Computed values

formula; space group; case; theory; remark; result
Cl-covered Si(100) at 1.7 Cl atoms/nm², starting from the clean p(2×2) buckled-dimer surface; -; removal of one surface atom as SiCl2(g), 1.18 nm² supercell; rev-vdW-DF2//r²SCAN+rVV10; "not checked against measurements; an upper bound"; minimum removal energy over the sites sampled, any ligands coming from the surface 4.73 eV
gaseous CrOCl4; -; name: tetrachlorooxochromium; r²SCAN-D4//ωB97X-D3(BJ); "not checked against measurements; the double hybrid and the other functionals disagree; not a one-electron transition, so may not be a spectrum's first strong band"; electron affinity (vertical) 3.99 eV
ligand-exchange equilibrium [B(OH)3] + C6H6O2 ⇌ [B(C6H5O2)(OH)2] + H2O in water; -; ligand, in any protonation state: catecholate; ωB97M-V/SMD//B3LYP-D4 with no outer waters; not checked against measurements, and ωB97M-V/SMD's mean absolute error on binding constants is 8.1 log units; "log K at 25 °C -4.1; standard reaction Gibbs energy at 25 °C 23.6 kJ/mol"
Mo3Al; Pm-3n; free-standing 0.75 nm thick (111) film, 11-layer slab, Al-terminated on both sides; PBEsol on rescaled r²SCAN geometries; this method missed its lab check on elements' work functions; WF 4.23 eV
Si(001) surface with a 2×1 surface unit cell and H termination; -; reaction H* + H* → H2(g) (recombinative desorption) at the two atoms of one dimer (Si-H and C-H), 2.36 nm² supercell; transition-state theory on r²SCAN+rVV10; this method missed its lab check on barriers; "log10(k/s⁻¹) at 400 °C -8.3; log10(k/s⁻¹) at 600 °C -3.3; log10(k/s⁻¹) at 800 °C -0.1; log10(k/s⁻¹) at 1000 °C 2.0"
Al(CH3CH(CH3)O)(CH3)2* on Al-terminated γ-TiAl(110); -; -; RPBE//rev-vdW-DF2; the same calculation in rev-vdW-DF2 missed its lab check; "adsorption energy E_ads (negative = bound) -0.74 eV; formation energy w.r.t. Al(s) + CH4(g) + H2O(g) + H2(g) 2.55 eV"
elemental tantalum; Im-3m; step along [1-11] on the (110) surface, unreconstructed, monatomic step, from vicinal (6 5 -1), terrace width 14.7 Å; RPBE on rescaled PBEsol geometries; the same calculation in r2SCAN+rVV10 missed its lab check; "ledge formation energy per edge repeat unit 454 meV; step line energy 156.8 meV/Å"
ordered InAs0.25P0.75; P-43m; C_i defect, ordered alloy, chemical potentials referenced to the elemental phases; r²SCAN+rVV10 with HSE06 band edges; "a lower state may be missing; not checked against measurements"; "formation energy with the Fermi level at midgap 4.31 eV; defect charge state q (EF at midgap) 0.00 e"
bcc W(100) with one surface W vacancy per cell; -; slab supercell with a 161 Å² surface area per side; r²SCAN + Boltzmann transport; "this method missed its lab check; the bare face reconstructs in this cell"; "surface diffuseness 1 − p (0 = fully specular) 0.642; surface-scattering contribution to the resistivity–thickness product per surface, thick-film limit 12.49 μΩ cm nm; effective diffuse-scattering area per defect 34.4 Å²; defect contribution to resistivity times film thickness, relative to the clean surface and normalized to 1 defect/nm² 6.70 μΩ cm nm"
ZnEt2 adsorbed on hydroxylated anatase TiO2(001), with 4.7 terminal OH per nm²; -; molecular adsorption, coverage 0.78 nm⁻²; RPA@PBEsol//r²SCAN+rVV10; "not checked against measurements; the real surface's reconstruction is left out"; adsorption energy (negative if bound) -0.52 eV
amorphous In-Zn mixed oxide with a molar In-to-Zn ratio of 1:5; -; "O atom (of a hydroxyl; neighbours Zn at 2.00 Å (which has 5 O), Zn at 2.00 Å (4 O), Zn at 2.02 Å (4 O); H at 1.022 Å; 1.02 Å from the defect) at interstitial H (charge +1; as a hydroxyl; nearest metals Zn at 2.4 Å, Zn at 2.4 Å, Zn at 2.4 Å, Zn at 2.5 Å and Zn at 2.5 Å)"; HSE06 ΔSCF on r²SCAN geometries; "a learned potential made the glass; without the cell's charged background, about 0.2 eV higher per unit of positive charge"; O 1s chemical shift in binding energy, referenced to the average of all O sites in the defect-free film 1.40 eV
the aqueous oxidation of the Si-Ge bond of Si(GeH3)2F-GeH3 (a cluster model of SiGe) by peracetic acid; -; 3 further explicit waters, etchant at 1 mol/L, multistep oxidation; r²SCAN-D4/SMD//B3LYP-D4; "this method missed its lab check; the change with temperature is unreliable; ωB97M-V's barriers for Ge and SiGe are far above those from measured etch rates"; log10 of the per-bond transition state theory rate in s⁻¹ at 80 °C in 1 M etchant 5.3